First-principles data

C22H32NiO4P2S4 in P-1, No. 2; r2SCAN+rVV10; formation energy: -0.25 eV atom⁻¹
Ti4Rh3Cu4 in Immm, No. 71; r2SCAN meta-GGA; magnetic moment per atom: 0.00 Bohr magnetons per atom